Simulation summary

Ga3AlN4 [Pm], Mg on Al's site; r²SCAN, against HSE06's band edges; acceptor ionization energy ΔEA from the valence band edge 0.51 eV; deepest defect level measured from the nearest band edge 0.51 eV
Cd4ZnS5 [R3m], Cu on Zn's site; r²SCAN, against HSE06's band edges; acceptor ionization energy ΔEA from the valence band edge 1.46 eV; deepest defect level measured from the nearest band edge 0.74 eV; photon energy ħω_max at the maximum of the defect emission band 0.55 eV; classical capture barrier height in the configuration coordinate diagram 0.39 eV
MgCdSe2 [P-4m2], Na on Cd's site; r²SCAN+rVV10, against HSE06's band edges; acceptor ionization energy ΔEA from the valence band edge 0.67 eV; deepest defect level measured from the nearest band edge 0.67 eV; photon energy ħω_max at the maximum of the defect emission band 1.40 eV; classical capture barrier height in the configuration coordinate diagram 1.17 eV
Ga4SbAs3 [P-43m], interstitial F; a hydrogen-like model (on r²SCAN+rVV10's band mass) (remark: a hydrogen-like estimate); acceptor ionization energy ΔEA from the valence band edge 0.03 eV; deepest defect level measured from the nearest band edge 0.03 eV
Ca2ZnAsN [#11], Na incorporated on the Ca sublattice (Na_{Ca}); a hydrogen-like model (on r²SCAN's band mass) (remark: a hydrogen-like estimate); acceptor ionization energy ΔEA from the valence band edge 0.01 eV; deepest defect level measured from the nearest band edge 0.01 eV
LiNbO3-type ZnTiO3 [#161], In incorporated on the Ti sublattice (In_{Ti}); r²SCAN, against HSE06's band edges; acceptor ionization energy ΔEA from the valence band edge 0.47 eV; deepest defect level measured from the nearest band edge 0.47 eV
Sb16Se21S3 [#2], Li incorporated on the Sb sublattice (Li_{Sb}); r²SCAN+rVV10, against HSE06's band edges; acceptor ionization energy ΔEA from the valence band edge 0.37 eV; deepest defect level measured from the nearest band edge 0.37 eV
Hf(CN2)2 [#60], Y incorporated on the Hf sublattice (Y_{Hf}); r²SCAN, against HSE06's band edges; acceptor ionization energy ΔEA from the valence band edge 0.68 eV; deepest defect level measured from the nearest band edge 0.68 eV; photon energy ħω_max at the maximum of the defect emission band 2.48 eV; classical capture barrier height in the configuration coordinate diagram 2.23 eV
SbS2 [C2/m], Rh on Sb's site; r²SCAN+rVV10, against HSE06's band edges; acceptor ionization energy ΔEA from the valence band edge 0.99 eV; deepest defect level measured from the nearest band edge 0.73 eV
β-Ga2O3, Sr incorporated on the Ga sublattice (Sr_{Ga}); r²SCAN, against HSE06's band edges; acceptor ionization energy ΔEA from the valence band edge 1.33 eV; deepest defect level measured from the nearest band edge 1.33 eV
HgZn3Se4 [Pmn21], N on Se's site; a hydrogen-like model (on r²SCAN+rVV10's band mass) (remark: a hydrogen-like estimate); acceptor ionization energy ΔEA from the valence band edge 0.06 eV; deepest defect level measured from the nearest band edge 0.06 eV
2H-WSe2, Ta incorporated on the W sublattice (Ta_{W}); a hydrogen-like model (on r²SCAN+rVV10's band mass) (remark: a hydrogen-like estimate); acceptor ionization energy ΔEA from the valence band edge 0.09 eV; deepest defect level measured from the nearest band edge 0.09 eV
CuIn3As2Se2 [#115], F interstitial defect (F_{i}); a hydrogen-like model (on r²SCAN+rVV10's band mass) (remark: a hydrogen-like estimate); acceptor ionization energy ΔEA from the valence band edge 0.14 eV; deepest defect level measured from the nearest band edge 0.14 eV
Cd4Se3S [Pmn21], Au on Cd's site; r²SCAN+rVV10, against HSE06's band edges; acceptor ionization energy ΔEA from the valence band edge 0.88 eV; deepest defect level measured from the nearest band edge 0.84 eV
Al2BiP [I-42d], Au on Al's site; r²SCAN+rVV10, against HSE06's band edges; acceptor ionization energy ΔEA from the valence band edge 0.62 eV; deepest defect level measured from the nearest band edge 0.62 eV
BaAg2GeS4 [#121], Ag vacancy (V_{Ag}); a hydrogen-like model (on r²SCAN's band mass) (remark: a hydrogen-like estimate); acceptor ionization energy ΔEA from the valence band edge 0.07 eV; deepest defect level measured from the nearest band edge 0.07 eV
InGa2As3 [#9], Sr incorporated on the In sublattice (Sr_{In}); a hydrogen-like model (on r²SCAN+rVV10's band mass) (remark: a hydrogen-like estimate); acceptor ionization energy ΔEA from the valence band edge 0.02 eV; deepest defect level measured from the nearest band edge 0.02 eV
Cu2In2Te3S [C2], interstitial N; r²SCAN+rVV10, against HSE06's band edges; acceptor ionization energy ΔEA from the valence band edge 0.90 eV; deepest defect level measured from the nearest band edge 0.09 eV
Cd4BeTe5 [#82], P incorporated on the Te sublattice (P_{Te}); a hydrogen-like model (on r²SCAN+rVV10's band mass) (remark: a hydrogen-like estimate); acceptor ionization energy ΔEA from the valence band edge 0.06 eV; deepest defect level measured from the nearest band edge 0.06 eV
tetragonal SrHfO3, K incorporated on the Sr sublattice (K_{Sr}); r²SCAN, against HSE06's band edges; acceptor ionization energy ΔEA from the valence band edge 0.78 eV; deepest defect level measured from the nearest band edge 0.78 eV
cubic antiperovskite Ca3SnO, C incorporated on the O sublattice (C_{O}); a hydrogen-like model (on r²SCAN's band mass) (remark: a hydrogen-like estimate); acceptor ionization energy ΔEA from the valence band edge 0.00 eV; deepest defect level measured from the nearest band edge 0.01 eV
Ag3Cu3P2S8 [#1], Cu vacancy (V_{Cu}); a hydrogen-like model (on r²SCAN's band mass) (remark: a hydrogen-like estimate); acceptor ionization energy ΔEA from the valence band edge 0.13 eV; deepest defect level measured from the nearest band edge 0.13 eV
Cd4Te3Se [#215], Li incorporated on the Cd sublattice (Li_{Cd}); a hydrogen-like model (on r²SCAN+rVV10's band mass) (remark: a hydrogen-like estimate); acceptor ionization energy ΔEA from the valence band edge 0.08 eV; deepest defect level measured from the nearest band edge 0.08 eV
orthorhombic YF3 [#62], Sr incorporated on the Y sublattice (Sr_{Y}); r²SCAN, against HSE06's band edges; acceptor ionization energy ΔEA from the valence band edge 2.11 eV; deepest defect level measured from the nearest band edge 2.11 eV; photon energy ħω_max at the maximum of the defect emission band 6.31 eV; classical capture barrier height in the configuration coordinate diagram 5.44 eV